DFT results

Within RPBE on rescaled r²SCAN geometries, decohesion at a (111) layer of arsenic atoms substituting for copper in Cu in Fm-3m (As coverage 4.52 atoms nm⁻² or 1 per 4 primitive 1×1 cells, no net cell charge, cleavage through a 2.06 Å interlayer gap) (remark: not checked against measurements) is found to have a change in rigid work of separation per As atom relative to the pure crystal of -0.93 eV, a critical stress σc for rigid cleavage, estimated at the r²SCAN peak-stress opening of 13.3 GPa and a relative change in cohesive strength vs. the pure crystal (estimated at the r2SCAN peak-stress separation) of -23.4 %.